{"formula": "(110) Cr4FeNb5 surface", "sg": "P4/mmm", "case": "thickness t = 4.3 Å", "xc": "PBEsol", "specific surface energy [J/m^2]": 2.7}
{"formula": "TaAu", "sg": "P4/mmm", "case": "(110) surface, 12.2 Å film", "xc": "HSE12s", "remark": "doubtful: it includes the strain energy of another functional's geometry", "specific surface energy [J/m^2]": 2.1}
{"formula": "CdHgSSe", "sg": "P3m1", "case": "(11-20) surface, 8.5 Å film", "xc": "PBEsol+D3(BJ)", "remark": "doubtful: it includes the strain energy of another functional's geometry", "specific surface energy [J/m^2]": 0.5}
{"formula": "(100) Ag5Au4In surface", "sg": "C2/m", "case": "thickness t = 14.5 Å", "xc": "r²SCAN+D3(BJ)-ATM", "specific surface energy [J/m^2]": 1.3}
{"formula": "(110) CdS surface", "sg": "P4_2/mnm", "case": "thickness t = 12.5 Å", "xc": "r²SCAN", "specific surface energy [J/m^2]": 1.2}
{"formula": "Ti2PtAgAl2", "sg": "P-6m2", "case": "(11-20) surface, 4.4 Å film", "xc": "EAM (force field)", "specific surface energy [J/m^2]": 1.1}
{"formula": "(11-20) AgIn3La2 surface", "sg": "P3m1", "case": "thickness t = 9.8 Å", "xc": "r²SCAN", "specific surface energy [J/m^2]": 1.0}
{"formula": "CuIn6Sb2", "sg": "P-62m", "case": "(10-10) surface, 13.6 Å film", "xc": "MACE-MPA-0 (machine-learned potential)", "specific surface energy [J/m^2]": 0.2}
{"formula": "(010) MoPt5 surface", "sg": "Cmmm", "case": "thickness t = 11.8 Å", "xc": "r²SCAN", "specific surface energy [J/m^2]": 1.8}
{"formula": "(010) AlGa3InSb5 surface", "sg": "Cm", "case": "thickness t = 8.8 Å", "xc": "BLYP", "remark": "doubtful: it includes the strain energy of another functional's geometry", "specific surface energy [J/m^2]": 0.3}
{"formula": "(110) AlBi2Ga surface", "sg": "I-42d", "case": "thickness t = 4.5 Å", "xc": "PET-OMat-S (machine-learned potential)", "specific surface energy [J/m^2]": 0.3}
{"formula": "(100) CdMgSSe surface", "sg": "Pmn2_1", "case": "thickness t = 8.3 Å", "xc": "HSE06", "specific surface energy [J/m^2]": 0.4}